HISS gives an O vacancy near the interface of amorphous SiO2 on amorphous InGaZnO4 (1.6 Å into the amorphous SiO2 from interface 1, at a site bonded to 2 Si + 1 Zn) (remark: one site in one model; shallow levels aren't counted) a stable charge across the gap of amorphous InGaZnO4 of 2 e.
HSE06 gives near-interfacial V_O in an amorphous Al₂O₃/InGaZnO₄ bilayer, both layers amorphous (0.4 Å into the amorphous Al2O3 from interface 2) (remark: one site in one model; shallow levels aren't counted; includes a wider rearrangement of the stack; a lower structure may be missing) a stable charge across the gap of amorphous InGaZnO4 of 2 e.
HISS predicts that complex of one oxygen vacancy and 2 fluorine atoms near the a-HfO₂/a-InGaZnO₄ interface (6.3 Å into the amorphous InGaZnO4 from interface 1) (remark: one site in one model; shallow levels aren't counted) has a stable charge across the gap of amorphous InGaZnO4 of 0.00 e.